aqueous [MnF(H2O)5]²⁺, octahedral, quintet
functional: B3LYP-D4/C-PCM with no outer waters
internuclear distance of the Mn–F bond: 1.760 Å
r_min(Mn–O_water): 1.968 Å
longest Mn–O(H2O) bond: 2.142 Å